First-principles data

Q: What does r2SCAN give for Nb migration by the vacancy mechanism in Ni3Si in Pm-3m (on Ni's site, paired with a vacancy of Ni)?
A: The q_Bader(Nb) at the transition state is 1.17 e, the μ(Nb) at the transition state is 0 μB, the relaxation volume at the saddle point is 8.3 Å^3, the closest Nb-Ni contact in the saddle-point configuration is 2.48 Å and the closest Nb-Si contact in the saddle-point configuration is 2.56 Å.

Task: estimate the HISS result for N on O's site near the interface of Al2O3 on Al0.25Ga0.75N(0001) (4.5 Å into the amorphous Al2O3 from interface 2, the N face, (000-1), of Al0.25Ga0.75N against Al2O3, at a site bonded to 3 Al) (remark: one site in one model; the same calculation in HSE06 missed its lab check).
Answer: U_eff (q = 0) 0.65 eV

Q: What does RPBE//rev-vdW-DF2 give for the reaction 1/2 Ni(s) + HI(g) → 1/2 NiI2(s) + 1/2 H2(g) (remark: not checked against measurements)?
A: The ΔEel for the reaction is -0.14 eV, the Gibbs reaction energy at 200 °C, all gases at 1 bar each is 0.31 eV, the Gibbs reaction energy at 300 °C, all gases at 1 bar each is 0.40 eV and the Gibbs reaction energy at 400 °C, all gases at 1 bar each is 0.48 eV.

Task: estimate the harmonic transition-state theory on r²SCAN+rVV10//rev-vdW-DF2 result for the reaction MoOCl3* → MoOCl2* + Cl* on Si-terminated Mo3Si(110) precovered with 17.7 Si per nm² (1.35 nm² cell) (remark: the same calculation in rev-vdW-DF2 missed its lab check on clean surfaces' barriers; the surface itself rearranges; the layer rearranges into a higher form than its reference, and a lower one may exist; the search may have missed a lower arrangement of the layer; only an estimate, as no saddle converged).
Answer: log10 of the site-normalized backward rate constant in s⁻¹ at unit coverages, 300 °C 5.7 and log10 of the reactive uptake coefficient per gas-surface collision at T = 300 °C 0.0

Task: estimate the r²SCAN with semicore states result for a Ga atom (bonded to 4 O at 1.81 to 1.93 Å) in gallium zinc oxide (amorphous, 1 Ga per 1 Zn) (melt-quench model no. 3, without defects) (remark: such values missed their lab check; a learned potential made the glass).
Answer: C_Q (e²qQ/h) of ⁷¹Ga -15.4 MHz

Q: What does DD-r²SCAN give for C on O's site next to Zn on Ga's site in beta-Ga2O3 in C2/m (in its lowest form at each charge) (remark: the pair may not be bound; its two charges lie on unlike sites or axes; not checked against measurements)?
A: The (0/1−) level relative to the valence band maximum is 3.85 eV, the pressure coefficient of the (0/-1) charge transition level with respect to the valence band edge is 7 meV/GPa and the pressure coefficient of EC − ε(0/-1) is 38 meV/GPa.

Q: What does ωB97M-V/SMD//B3LYP-D4 with no outer waters give for the aqueous conversion of [Hf(C3H2O4)(OH)(H2O)5]⁺ (square antiprismatic, singlet, ligand bound by 2 carboxyl O) to [Hf(C3H2O4)(OH)(H2O)3]⁺ (octahedral, singlet, ligand bound by 2 carboxyl O) (balanced by liquid water; ligand, in any protonation state: malonate) (remark: not checked against measurements)?
A: The Gibbs energy change under standard-state conditions at 25 °C is -10.1 kJ/mol.

Q: What does r²SCAN-D4//ωB97X-D3(BJ) give for the protolytic elimination of CH4 from AlH(CH3)Cl + H2 to form AlH2Cl in the gas phase?
A: The molar reaction enthalpy ΔrH at T = 298 K is -4.3 kJ/mol.

Task: estimate the optB86b-vdW on r²SCAN geometries result for dissolved Ge in Ta4N5 in I4/m (rich limits set by the pure elements or spontaneous vacancies, ignoring other compounds) (remark: not checked against measurements; this route is in doubt).
Answer: equilibrium activation energy for diffusion by the interstitial mechanism, relative to its most stable site (Ta-rich limit) 4.99 eV and equilibrium activation energy for diffusion by the interstitial mechanism, relative to its most stable site (N-rich limit) 6.10 eV

Q: What does HSE06 give for oxygen vacancy near the a-HfO2/a-Al2O3 interface (0.1 Å from interface 1 in a-Al2O3, coordinated by 1 Al and 2 Hf) (remark: one site in one model; a metastable level; a nearby site is lower; a lower state of another sort isn't counted; this method missed its lab check; includes rebonding)?
A: The vertical charge transition level above the VBM of amorphous HfO2 (charge +1 → 0) is 5.25 eV, the structural relaxation energy after vertical charging, q = +1 to q = 0 is 1.32 eV, the vertical charge transition level above the VBM of amorphous HfO2 (charge 0 → +1) is 2.15 eV, the structural relaxation energy after vertical charging, q = 0 to q = +1 is 1.78 eV and the mass-weighted structural difference between the equilibrium geometries in charge states +1 and 0 is 13.6 amu^½ Å.

Task: estimate the binary-encounter-Bethe (BEB) theory on G0W0 levels//ωB97X-D3(BJ) result for gaseous GeCl2(NEt2) (name: dichloro(diethylamido)germanium) (remark: this method missed its lab check).
Answer: maximum of the total ionization cross section σ_ion(E) for electron collisions 24.4 Å²

Task: estimate the TASK result for defect complex of an oxygen vacancy and an added hydrogen atom near the a-Al2O3/a-SiO2 heterointerface (in the amorphous Al2O3, 2.6 Å away from interface 1) (remark: one site in one model; a metastable level in HSE06; includes a wider rearrangement of the stack; an unsure charge correction; the same calculation in HSE06 missed its lab check).
Answer: defect level (0/-1) above EV of a-Al2O3 3.86 eV

Q: What does HSE06 on r²SCAN geometries give for an O atom (bonded to 2 Ga and 1 Zn; 3.24 Å from the defect) at an O vacancy (charge 0; the missing O was bonded to 2 Ga and 1 Zn; nearest metals Ga at 1.4 Å, Ga at 1.7 Å, Zn at 2.1 Å, Ga at 3.5 Å and Ga at 3.8 Å) in gallium zinc oxide (amorphous, 2 Ga per 1 Zn) (remark: such values missed their lab check; a learned potential made the glass)?
A: The NQCC C_Q for ¹⁷O is 3.27 MHz.

Task: estimate the r²SCAN ΔSCF on r²SCAN+rVV10 geometries result for a C atom (in a molecule with no bond to the surface; bonded to 2 O and C) of intact adsorbed EtCOOH on hydroxylated α-Al2O3(0001), with 15.3 bridging OH per nm² (coverage 0.73 per nm²) (remark: not checked against measurements).
Answer: initial-state part of the C 1s shift (relative to C bonded to 2 O and C in gaseous EtCOOH) -0.34 eV

Task: estimate the HSE06-D3(BJ)//r²SCAN+rVV10 result for the etch step (*Ge)Ge(OH)3 + HF(g) → *GeH + GeF(OH)3(g) (HF breaking the last Ge-Ge back bond; once the site has reacted with 2 H2O) on Ge(111):H (1 H per top Ge) (computational cell spanning 1.25 nm² in the surface plane) (remark: not checked against measurements; may include the relief of strain in an etched pit).
Answer: ΔE (separated reactants → separated products) -0.17 eV, energy of the adsorbed products relative to the separated reactants -0.65 eV and desorption energy of the gas-phase product 0.48 eV

Task: estimate the r²SCAN ΔSCF on r²SCAN+rVV10 geometries result for an O atom (in C5H14OSbSeSi; bonded to C and Sb; accepting an H bond from O) of the adsorbed product of the step O-Sb(OEt)2* + Se(SiMe3)2 → O-Sb(OEt)(Se(SiMe3))* + SiMe3(OEt) (earlier: Sb(OEt)3 binds at O-H and loses OEt as EtOH) on α-cristobalite SiO2(101) with 4.9 Q³ silanols/nm² (coverage 0.61 × 10¹⁴ cm⁻²) (remark: not checked against measurements; the product may have lower forms; less sure, as electrons probably drifted into a level that the hole pulls down).
Answer: core-level O 1s binding-energy shift (relative to O bonded to C and Sb in gaseous Sb(OEt)3) 0.19 eV and final-state (screening) part of the O 1s shift (relative to O bonded to C and Sb in gaseous Sb(OEt)3) -0.79 eV

Task: estimate the HSE06 on r²SCAN geometries result for the nearest metal to an H on metal at an O vacancy holding two H (charge +2) in amorphous In-Zn oxide (In:Zn = 1:2) (remark: such values missed their lab check; a learned potential made the glass).
Answer: mean absolute ⁶⁷Zn NQCC (C_Q) across 6 sites where that atom is Zn 20.0 MHz, minimum magnitude of the ⁶⁷Zn quadrupolar coupling constant C_Q over 6 sites where that atom is Zn 10.3 MHz, ⁶⁷Zn NMR quadrupolar coupling magnitude abs(C_Q), highest of 6 Zn sites 30.6 MHz and 1σ spread in the magnitude of C_Q(⁶⁷Zn) across 6 Zn sites 7.1 MHz

Task: estimate the rev-vdW-DF2 result for the reaction MoI* → Mo* + I* on Mo/Si-terminated tetragonal MoSi2(110).
Answer: d(Mo–I) at the transition state for the bond being cleaved 3.88 Å, magnitude of the imaginary frequency at the transition state in the rigid-slab approximation 34 1/cm, net Bader charge of the adsorbate at the transition state -0.39 e and zero-point energy contribution to the forward activation barrier -0.01 eV

Task: estimate the PBEsol ΔSCF on r²SCAN+rVV10 geometries result for a C atom (bonded to 3 H and N; one of 8 alike) of intact adsorbed Hf(NMe2)4 on bare, unpassivated (110) GaAs (coverage 0.74 × 10¹⁴ cm⁻²) (remark: its lab check passed, but had no case like this).
Answer: C 1s core-level binding energy (CLBE, from the surface's pre-adsorption vacuum level, aligned to one measured peak) 290.68 eV

Task: estimate the RPBE on r²SCAN+rVV10 geometries result for the short-circuited TiN(111)/wz-Al0.67Sc0.33N(0001)/TiN(111) heterostructure with each electrode terminated by its Ti plane (8 cation planes thick, ordered alloy with zigzag chains of the rarer cation, rock-salt TiN strained to fit the film, single domain, with Ga in place of all the outermost cations at its top interface, polarized toward the top interface) (remark: the same calculation in HSE06 missed its lab check; the electrode is strained by up to 5.6%; an interface reacted).
Answer: conduction-band offset from the electrode Fermi level (P away from the interface) 0.43 eV, electron injection barrier at the electrode to which the polarization points 0.52 eV, p-type Schottky barrier with polarisation pointing away from the interface 2.46 eV and p-type SBH (polarization into the interface) 2.36 eV

Q: What does transition-state theory on r²SCAN+rVV10 give for a single Bi adatom on Cu(110) (remark: this method missed its lab check on barriers)?
A: The hop frequency per pathway in the easiest direction at 25 °C is 1.9e+07 s⁻¹, the hop frequency per pathway in the easiest direction at 100 °C is 1.7e+08 s⁻¹, the hop frequency per pathway in the easiest direction at 250 °C is 2.2e+09 s⁻¹ and the hop frequency per pathway in the easiest direction at 400 °C is 9e+09 s⁻¹.

Task: estimate the PBE0-D3(BJ)/SMD//B3LYP-D4 with 12 explicit outer waters result for the aqueous equilibrium [Ce(C4H4O6)(H2O)6]⁺ + H2O ⇌ [Ce(C4H4O6)(OH)(H2O)6] + H⁺ (ligand, in any protonation state: L-tartrate) (remark: the same calculation in ωB97M-V/SMD missed its lab check; the method's mean absolute error on like measurements is 2.2 log units).
Answer: acid dissociation constant (pKa) at 25 °C 5.5

Q: What does r2SCAN give for a Zn atom (bonded to 3 O; to 4 O without the defect; 2.57 Å from the defect) at interstitial H (charge -1; as a hydroxyl; nearest metals Zn at 2.3 Å, Zn at 2.3 Å, Zn at 2.5 Å, Zn at 2.6 Å and Zn at 2.8 Å) in amorphous oxide with a metal composition of In:Ga:Zn = 2:1:3 (remark: not checked against measurements; a learned potential made the glass; metals trap two of the electrons, and in HSE06 such forms are almost never as stable as charge +1; includes a lasting rearrangement of the glass; without the cell's charged background, about 0.2 eV higher per unit of positive charge; with the core hole its sign may differ)?
A: The initial-state Zn 1s core-level shift (CLS) from the mean Zn binding energy in the defect-free film is 0.62 eV and the defect-induced initial-state shift in the Zn 1s binding energy of the same atom is 0.73 eV.

Q: What does TASK on r²SCAN geometries give for heavily doped Ge (Fd-3m) with Ti substituting for 0.781% of the host atoms (3.4×10²⁰ cm⁻³) (neutral dopants in a periodic supercell, undoped r2SCAN lattice parameters, without SOC, CBM taken at L) (remark: not checked against measurements; the band edge that is followed isn't the host's outermost in this method)?
A: The computed band gap Eg of the undoped host is 0.785 eV.

Task: estimate the r²SCAN+rVV10 result for the band of the antisymmetric stretch of H bonded to Ru and Si (mixed with the symmetric stretch of H bonded to Ru and Si; 2 modes per cell) at the reacting site before the step SiH2Cl* → SiH2* + Cl* (earlier: SiH2Cl2 dissociates at its bond to Cl) on bare Ru(0001) (1.0 nm² cell) (remark: not checked against measurements; two H had left the Si atom beforehand, which the equation doesn't show).
Answer: integrated IR absorption intensity per cell, polarised along the surface normal 0.1 km/mol

Q: What does RPBE on r²SCAN geometries give for vacancy-mediated migration of In in ZrC in Fm-3m, cubic (on the C sublattice, in a pair with one C vacancy) (remark: not checked against measurements; activation energies built on it missed their lab check)?
A: The Em (3D) is 3.13 eV and the highest transition-state energy among the impurity hops, referenced to the ground-state impurity–vacancy complex is 1.89 eV.

Q: What does HSE06 ΔSCF on r²SCAN geometries give for an In atom (with a share of the trapped electrons; neighbours O at 2.09, 2.11 and 2.25 Å; nearest metal Zn at 2.56 Å; 2.18 Å from the defect) at an O vacancy holding one H (charge -1; as H on metal; the missing O was bonded to 2 In, 1 Ga and 1 Zn; nearest metals Ga at 2.1 Å, In at 2.2 Å, Zn at 2.2 Å, In at 2.4 Å and Zn at 3.2 Å) in amorphous oxide with a metal composition of In:Ga:Zn = 1:3:2 (remark: not checked against measurements; a learned potential made the glass; it may ionize in a larger cell; metals trap two of the electrons, and in HSE06 such forms are almost never as stable as charge +1; without the cell's charged background, about 0.2 eV higher per unit of positive charge)?
A: The In 3d core-level binding energy shift relative to the In average in the defect-free film is -0.99 eV.

Q: What does RPBE//rev-vdW-DF2 give for the reaction AlH2(Cp)* → AlH2* + (Cp)* on Al/Cu-terminated η2-CuAl(001) (axes b < c < a) (remark: this method puts whole depositions too far uphill)?
A: The reaction energy with each species adsorbed separately is 0.12 eV.

Q: What does r2SCAN give for Ir hopping between interstitial positions in Hf in P6_3/mmc, hexagonal (remark: this method missed its lab check; a lower path may be missing)?
A: The energy of the highest transition state relative to the substitutional impurity is 1.88 eV.

Q: What does B3LYP-D4/C-PCM give for the first transition state in the aqueous cleavage of the Si-Ge bond of SiH2(GeH3)-GeH3 (a cluster model of SiGe) by water (6 further explicit waters, in pure water, associative path; at this point: Si-O forms and 2 H transfers)?
A: The Si-Ge bond distance (bond to the leaving group) is 2.392 Å, the absolute value of the imaginary frequency is 511 1/cm, the forming Si–O bond distance is 1.898 Å and the angle between the forming bond and the leaving-group bond is 95 deg.

Q: What does HSE06 give for a Si atom (bonded to 3 N at 1.72 to 1.79 Å; 2.1 Å from the defect's centre; 3.2 Å into the amorphous Si3N4 from the other interface) at an N vacancy (charge 0; spin moment 1 μB; 4.3 Å into the amorphous Si3N4 from the interface) in a stack of Si3N4/Si(001) (remark: one small model of the interface)?
A: The IAO-derived net atomic charge q(Si) in the ground state is 1.06 e.

Task: estimate the LDA result for Hf0.25Zr0.75O2 (polar orthorhombic Pca2₁) doped with Al on 12.5% of the cation sublattice and charge-balanced by vacancies on 3.12% of O sites (zero stress, one Zr21Hf7Al4O62 special quasirandom structure (SQS)) (remark: not checked against measurements; a more distorted form of the stress-free polar phase is lower).
Answer: Hill average of the bulk modulus, KH 202 GPa and Hill-averaged shear modulus 84 GPa